First-principles data

Compound; Symmetry; Case; Theory; Computed electronic band gap [eV]
Zn4Al intermetallic; R-3m; (0001) surface, thickness t = 10.9 Å; LDA; 0.00
palladium nickel telluride (PdNiTe); Pnma; (0 1 0) surface, thickness t = 3.7 Å; HSE; 0.49